The (0001) facet of Mn2GaC MAX phase (P63/mmc, no. 194) was studied in r²SCAN, where its adsorption energy of whole N2 in r2SCAN equals -0.67 eV. Within r²SCAN, the (1 0 0) facet of Ti2RuIr intermetallic (P4/mmm, no. 123) is found to have a surface energy of 2.26 J/m2. the palladium boride Pd36B7 (C2, no. 5) was studied in r²SCAN, where its shear modulus equals 37 GPa and its Young's modulus equals 104 GPa. The (01-18) facet of silver manganese chromium selenide Ag2MnCrSe4 (R3m, no. 160) (slab: large) was studied in RPBE, where its adsorption energy of H by RPBE equals 0.40 eV, its adsorption energy of CO by RPBE equals -0.64 eV and its adsorption energy of H less that of CO by RPBE equals 1.05 eV. Within r²SCAN, the (3 1 1) facet of Ca4 Ga6 O14 (Fmm2, no. 42) (remark: may be polar) is found to have a surface energy of 1.39 J/m2. C-type yttria was studied in r²SCAN0, where its calculated least direct gap equals 6.76 eV, its calculated band gap with spin-orbit coupling equals 6.72 eV and its density equals 5.08 g/cm³. Measurements on it find a band gap of 5.6 eV (cubic), a band gap of 5.8 eV and a density of 5.01 g/cm³ (cubic, Mn2O3 type, X-ray cell dimensions). Within r²SCAN, Au1 Cl1 Mg2 O2 (R-3m, no. 166) is found to have a formation energy of -1.98 eV/atom. Cs2SiSb2 (C2/c) was studied in HSE, where its calculated band gap equals 1.23 eV. Within r²SCAN+rVV10, SrIn2(P2S6)2 (P2) is found to have a formation energy of -0.66 eV/atom. Ag2 Be1 Ge1 S4 (Pmn21, no. 31) was studied in HSE, where its volume equals 19.9 Å³/atom. BaY2AcSbTe3 (P4/mmm) was studied in r²SCAN+rVV10, where its volume equals 34.8 Å³/atom. In2Cr3O12 (Ia-3d) was studied in r²SCAN, where its volume equals 15.1 Å³/atom. chalcopyrite copper indium telluride was studied in HSE, where its calculated band gap equals 1.03 eV. Experiment gives it a band gap of 0.97 eV (single crystal, 300 K, direct, n-type, In-annealed, optical absorption). Within r²SCAN, NiB48As8 (Cm) is found to have a net magnetic moment of 0.00 μB/atom. The (0 0 1) facet of As6 Ge1 Si9 V8 (P4mm, no. 99) was studied in RPBE (remark: on the GeSiAs2 side of (001), next to V), where its barrier to splitting gaseous H2 in RPBE equals 0.74 eV and its transition-state energy for splitting H2 in RPBE equals 0.74 eV. Mo1 O6 Te1 (P21/c, no. 14) was studied in HSE, where its calculated least direct gap equals 3.08 eV. Within r²SCAN+rVV10, As1 Ga3 Te3 (R3m, no. 160) is found to have a formation energy of -0.37 eV/atom. Within r²SCAN, the lanthanum platinum phosphide LaPt3P (P4/nmm, no. 129) is found to have a net magnetic moment of 0.00 μB/atom. ScHfFe4 intermetallic (P63mc, no. 186) was studied in r²SCAN, where its density equals 8.50 g/cm³, its energy above competing phases equals 18 meV/atom, its cohesive energy equals 5.05 eV/atom and its states at Fermi level equals 0.32 per eV per atom. Within r²SCAN, PtSn4 (Ccce) is found to have a density of 9.29 g/cm³, an energy above competing phases of 43 meV/atom, a cohesive energy of 3.96 eV/atom and a states at Fermi level of 0.29 per eV per atom. The (1 1 0) facet of manganese iron rhodium antimonide Mn2FeRh4Sb (I41/amd, no. 141) was studied in RPBE (remark: relaxed again to a c axis 6% longer than its try's), where its adsorption energy of O by RPBE equals -0.12 eV. Ag4Au4In intermetallic (C2/m, no. 12) was studied in r²SCAN, where its bulk modulus equals 119 GPa. Al2 Cd2 F12 Li1 Na1 (I41/acd, no. 142) was studied in r²SCAN+rVV10, where its volume equals 11.6 Å³/atom. WAl12 intermetallic (Im-3, no. 204) was studied in GGA-PBEsol, where its shear modulus equals 61 GPa and its Young's modulus equals 152 GPa. Al2 Cd1 Hf8 N5 Pb1 (P3m1, no. 156) was studied in GGA-PBEsol, where its formation energy equals -1.22 eV/atom. Within r²SCAN+rVV10, manganese bromide (MnBr2) (P-3m1, no. 164) is found to have a formation energy of -1.22 eV/atom. In the lab, it shows a formation enthalpy of -384.9 kJ/mol, or -1.33 eV/atom (hexagonal, 298 K). Within r²SCAN+rVV10, the (0001) surface of Ba2As (P-3m1) is found to have a surface energy of 0.26 J/m2. Within r²SCAN, the (11-20) facet of scandium niobium oxide ScNb3O6 (P6322, no. 182) is found to have a surface energy of 1.88 J/m2. the lithium niobium oxide LiNb7O12 (P21/c, no. 14) was studied in HSE, where its calculated least direct gap equals 0.71 eV. the titanium gallium nitride Ti3Ga2N2 (P-3m1, no. 164) was studied in r²SCAN, where its density equals 5.98 g/cm³, its energy above competing phases equals 117 meV/atom, its cohesive energy equals 5.41 eV/atom and its states at Fermi level equals 0.36 per eV per atom. Within HSE, the zinc gallium tin phosphide ZnGa2SnP4 (I-4, no. 82) is found to have a calculated least direct gap of 1.89 eV. Within r²SCAN+rVV10, Se2 Sn2 Sr1 Te1 (P-3m1, no. 164) is found to have a shear modulus of 28 GPa and a Young's modulus of 71 GPa.